Simulation summary

CuAl$_2$ (space group I4/mcm, No. 140), suspended (110)-oriented film, 3.11 nm in thickness,, 29 atomic layers, Al termination on both faces, as-cut d$_{12}$ = 1.35 Å to the subsurface Al layer, ordered F overlayer on the top face, coverage 4.9 atoms nm⁻² by RPBE on rescaled r2SCAN geometries (remark: not checked against measurements) → adsorption energy per F atom (against ½ F2, negative if bound, without zero-point energy) -4.35 eV